## Cu1 Li2 P1 Se4 in I-4, (100) face
r2SCAN meta-GGA results
E_surf: 0.4 J/m^2

## Ga3 Pt5 in Cmmm, (021) face
r2SCAN meta-GGA results
remark: perhaps lowered by a distortion
E_surf: 1.4 J/m^2

## Mg1 N1 Ni1 in P4_2/mmc, (001) face
r2SCAN meta-GGA results
E_surf: 1.2 J/m^2

## Co1 Fe3 Sc2 in P6_3/mmc, (10-10) face
r2SCAN meta-GGA results
E_surf: 1.9 J/m^2

## B1 Pt4 Y1 in P6/mmm, (10-11) face
r2SCAN meta-GGA results
E_surf: 1.6 J/m^2

## Bi2MgO4 in P21/c, (001) surface
r²SCAN+rVV10 results
E_surf: 1.1 J/m^2

## Sn2GeO6 in Pbcn, (021) surface
r²SCAN+rVV10 results
E_surf: 1.7 J/m^2

## Sr4Cu2ScInO6Se2 in P21/m, (11-1) surface
r2SCAN meta-GGA results
E_surf: 0.8 J/m^2

## Ac2 Ag1 Li1 O4 in P-1, (11-1) face
r2SCAN meta-GGA results
E_surf: 0.8 J/m^2

## Be2 Ge1 Te4 in I-42m, (001) face
r²SCAN+rVV10 results
E_surf: 0.5 J/m^2

## Cu1 In2 Pt2 Sb1 Zr3 in Cm, (11-2) face
r2SCAN meta-GGA results
remark: may be polar
E_surf: 1.8 J/m^2

## ScTi2N2 in R-3m, (01-18) surface
r2SCAN meta-GGA results
E_surf: 1.9 J/m^2

## Bi1 K3 O1 in P2_1/m, (10-1) face
r²SCAN+rVV10 results
remark: perhaps lowered by a distortion
E_surf: 0.3 J/m^2

## Zn2AlSiPSe4 in C222, (061) surface
r2SCAN meta-GGA results
E_surf: 0.6 J/m^2

## Cl14 Hf14 Mg1 N14 in R-3, (0001) face
r2SCAN meta-GGA results
E_surf: 0.1 J/m^2

## Cd1 K2 Te2 in Ibam, (110) face
r²SCAN+rVV10 results
E_surf: 0.3 J/m^2

## LiBaP in P-6m2, (10-11) surface
r2SCAN meta-GGA results
E_surf: 0.6 J/m^2

## Hf6AgHg in Pm-3, (321) surface
r²SCAN+rVV10 results
E_surf: 2.2 J/m^2

## CaAs in P-62m, (10-12) surface
r2SCAN meta-GGA results
E_surf: 0.9 J/m^2

## Cs3Sc8Hf4O8N8 in R32, (0001) surface
r²SCAN+rVV10 results
E_surf: 0.2 J/m^2

## Pt5Si4 in P21/m, (10-1) surface
DFT-LDA results
E_surf: 1.8 J/m^2

## ordered Mg0.5Zn0.5Se in Pmn2_1, (122) face
r²SCAN+rVV10 results
E_surf: 0.6 J/m^2

## Ca2 Hf1 O4 in Pmc2_1, (010) face
r2SCAN meta-GGA results
remark: perhaps lowered by a distortion
E_surf: 1.1 J/m^2

## LuSiO2N in C2/c, (100) surface
r2SCAN meta-GGA results
E_surf: 1.5 J/m^2

## C12As4N12BrF31 in P1, (-111) surface
r²SCAN+rVV10 results
E_surf: 0.1 J/m^2

## ScTiPd2Sn2 in P-4m2, (211) surface
DFT-LDA results
E_surf: 1.5 J/m^2

## Al1 Ge1 O5 Sc1 in Pbam, (110) face
r2SCAN meta-GGA results
E_surf: 1.3 J/m^2

## La4Si4O13 in P-1, (10-2) surface
r2SCAN meta-GGA results
E_surf: 0.9 J/m^2

## Al1 Nb1 O3 in Cm, (010) face
r2SCAN meta-GGA results
E_surf: 2.4 J/m^2

## N4 Zr3 in Pnma, (100) face
r2SCAN meta-GGA results
E_surf: 1.6 J/m^2

## Co12 Cr2 La2 Si3 in R-3m, (11-20) face
r2SCAN meta-GGA results
E_surf: 1.8 J/m^2

## ordered Mg0.8Cd0.2Te in I-4, (120) face
r²SCAN+rVV10 results
E_surf: 0.5 J/m^2